amorphous InGaZnO$_4$ surface with OH at an areal density of 6.9 nm⁻², surface O atom (bonded to Ga and In; accepting an H bond from N; 0.4 Å below the adsorbate-free surface's top heavy atom) beside reacted SiH2(NEt2)2 (turned into C8H23N2Si (with H from the slab, on Ga and O)), at a coverage of 0.43/nm² | r²SCAN+rVV10 (remark: one small patch, and a learned potential made the glass; the surface is metastable, as it has a lower form; other products may be lower) | bond length O-Ga 1.85 Å | bond length O-In 2.02 Å | hydrogen-bond length from H to its acceptor (accepted from N) 1.69 Å